DFT results

## In-Ga-Zn oxide (amorphous, 3:1:1 metal atomic ratio), Ga atom (with a share of the trapped electrons; neighbours O at 1.83, 1.85 and 1.90 Å; nearest metal In at 2.64 Å; 2.47 Å from the defect) at an O vacancy holding one H (charge -1; as H on metal; the missing O was bonded to 2 In and 2 Zn; nearest metals Zn at 2.0 Å, In at 2.3 Å, In at 2.4 Å, Ga at 2.5 Å and Zn at 2.6 Å)
r2SCAN ΔSCF results
remark: not checked against measurements; a learned potential made the glass; it may ionize in a larger cell; metals trap two of the electrons, and in HSE06 such forms are almost never as stable as charge +1; without the cell's charged background, about 0.2 eV higher per unit of positive charge
core-level Ga 2p binding-energy shift (relative to its element's mean in the defect-free film): -0.53 eV

## amorphous SiO₂ surface with an F coverage of 4.1 nm⁻², reaction Si* + F* + HNMe2(g) → Si(NMe2)* + HF(g) at a top Si atom (originally bonded to 3 O and 1 F), in-plane supercell area: 1.45 nm2
RPBE//r2SCAN+rVV10 results
remark: not checked against measurements; a state may be metastable; one patch of a glass that a learned potential made
reaction energy of the ligand's uptake: 0.91 eV

## OSiO adsorbed on Al-terminated θ-CuAl2(001)
rev-vdW-DF2 results
remark: the surface itself rearranges
shortest bond from adsorbate O to surface Al: 1.87 Å
shortest bond from adsorbate Si to surface Al: 2.58 Å
O-Si bond length within the adsorbate: 1.77 Å

## cubic Cu in Fm3̄m, Ta_Cu + O_i defect complex, 108-atom host supercell
RPBE on rescaled r2SCAN geometries results
remark: not checked against measurements; only an order of magnitude, with no vibrational entropy
log10 of the equilibrium pairing constant (the pairs' concentration over the product of the lone atoms', all per host atom, in dilute solution at 100 °C): 14.9
log10 of the equilibrium pairing constant (the pairs' concentration over the product of the lone atoms', all per host atom, in dilute solution at 400 °C): 8.6

## amorphous Si₂N₂O with NH₂, OH and NH surface densities of 1.7, 3.4 and 3.4 nm⁻², respectively, etch step (*NH)2(*O)Si(OH) + HF(g) → (*NH)2(*O)SiF + H2O(g) (HF replacing OH), cleavage of the 1.62 Å bond of the Si initially coordinated by O at 1.62 and 1.66 Å and N at 1.70 and 1.73 Å, cell area 1.18 nm²
HSE06-D3(BJ)//r2SCAN+rVV10 results
remark: r2SCAN+rVV10 missed its lab check on barriers; its edge-sharing tetrahedra may be unusually reactive; one patch of a glass that a learned potential made; one site of one small amorphous model; the surface is metastable, as it has a lower form
activation barrier (from the adsorbed state): 1.35 eV
transition-state energy (relative to the separated reactants): 0.77 eV
reverse barrier (from the adsorbed products): 1.42 eV

## reactant complex (RC) for the ligand-exchange reaction WF₆ + AlCl₃ → WClF₅ + AlCl₂F in the gas phase, in the singlet electronic state
PBE0-D3(BJ)//ωB97X-D3(BJ) results
remark: not checked against measurements
enthalpy at 298 K relative to the separated reactants: -34.4 kJ/mol

## gaseous SeH(NEtMe), name: (ethylmethylamido)hydridoselenium
ωB97M-V//ωB97X-D3(BJ) results
Se 4p share of the extra electron's orbital in the fragmented anion: 94 %
root-mean-square radius of the extra electron's orbital in the fragmented anion: 1.7 Å

## Ni(EtCp)2 adsorbed on Si-terminated NiSi2(111)
rev-vdW-DF2 results
zero-point energy change on adsorption: 0.05 eV
net Bader charge on the adsorbate: -0.17 e
work function change on adsorption (one adsorbate per 1.54 nm²): -1.15 eV
highest harmonic wavenumber of the adsorbate: 3154 cm-1

## ceria (CeO₂) in Fm3̄m, W on the Ce site (W(Ce))
DD-RSH-CAM results
remark: this charge state isn't settled
distance from the W atom to its nearest neighbour, O (charge +3): 1.79 Å
displacement of the W atom from the lattice site (charge +3): 0.13 Å

## cubic RuAl in Pm3̄m, diffusion of interstitial N
RPBE on rescaled r2SCAN geometries results
remark: not checked against measurements
migration barrier for diffusion in three dimensions (without zero-point energy): 1.70 eV
migration barrier for diffusion in three dimensions (with zero-point energy from r2SCAN): 1.67 eV

## baddeleyite-type HfO₂, vacant O site (Va(O)), charge -1, spin 1/2, on the O site with 4 Hf at a mean 2.20 Å, about C1 symmetry, nucleus: Hf with 7 O at 2.04 to 2.26 Å, 5.75 Å from the atom with the most spin
PBEsol on HSE06 geometries results
remark: hardly checked against measurements for such a metal; the orbital term is left out, and may be large; the isotropic part lacks core polarization
isotropic ¹⁷⁷Hf hyperfine coupling a: 21.5 MHz
axial ¹⁷⁷Hf hyperfine coupling b (A∥ = a + 2b): -0.65 MHz

## parallel bilayer of SnS2 on GaS in AbbA AbC stacking, stacking order: bottom → top, anions: uppercase, in-plane lattices: strained to match
LDA results
remark: not checked against measurements
energy relative to AbbA BcA stacking: 58.94 meV per unit cell
interlayer spacing between the facing atomic planes: 3.654 Å
electrostatic potential step (vacuum above minus below): -37.0 mV